Formula  System  Functional  Remark  ¹⁷O quadrupolar coupling constant C_Q [MHz]
a-In2O3  O atom (bonded to 3 In; 3.88 Å from the defect) at interstitial H (charge -1; as a hydroxyl; nearest metals In at 2.3 Å, In at 2.6 Å, In at 2.7 Å, In at 2.9 Å and In at 3.0 Å)  LAK on r2SCAN geometries  such values missed their lab check; a learned potential made the glass; metals trap two of the electrons, and in HSE06 such forms are almost never as stable as charge +1; includes a lasting rearrangement of the glass; the sign means little, as η is near 1  3.59